HfV2 (I4/mmm) by r²SCAN => worst-axis ρ_0λ 16.0 ×10⁻¹⁶ Ω m²
SrPdAg4 (P-6m2) by r²SCAN => worst-axis ρ_0λ 16.4 ×10⁻¹⁶ Ω m²
MnRh3Al2 (P-3m1) by r²SCAN => worst-axis ρ_0λ 19.6 ×10⁻¹⁶ Ω m², degree of transport spin polarisation 6 %
Y2ScPt7P3 (I-4m2) by r²SCAN => worst-axis ρ_0λ 65.5 ×10⁻¹⁶ Ω m²
VNi2PdPt (P2_1/m) by r²SCAN => worst-axis ρ_0λ 29.1 ×10⁻¹⁶ Ω m²
CaYSc2 (P4mm) by r²SCAN => worst-axis ρ_0λ 90.5 ×10⁻¹⁶ Ω m², degree of transport spin polarisation 4 %
LaInAl (P-6m2) by r²SCAN => worst-axis ρ_0λ 26.2 ×10⁻¹⁶ Ω m²
LaCoAl2 (Cmcm) by r²SCAN => worst-axis ρ_0λ 23.3 ×10⁻¹⁶ Ω m²